{"formula": "ZrPdAg", "sg": "P63/mmc", "xc": "DFT-r2SCAN", "density [g/cm³]": 9.35}
{"formula": "UTi2O6", "sg": "C2/m", "xc": "r2SCAN+U", "density [g/cm³]": 6.30, "experiment": "density = 6.36 g/cm³ (brannerite, single crystal, X-ray density)"}